- Ti5SiCN3 in Imm2: PET-MAD-S 1.6 (machine-learned potential) (remark: doubtful: the cell and its end members may not have kept one structure) ΔE_mix vs. Immm Ti5C2N3 and Immm Ti5Si2N3 153.0 meV/atom